First-principles data

formula, case, method, remark, ⁶⁷Zn quadrupole coupling C_Q (eQV_zz/h) [MHz]
a-InGaZnO4 obtained at a quenching rate of 3 K ps⁻¹, "Zn atom (bonded to 4 O at 1.95 to 2.06 Å), defect-free, melt-quenched sample 5", LAK on r2SCAN geometries, "such values missed their lab check; a learned potential made the glass; the sign means little, as η is near 1", 13.8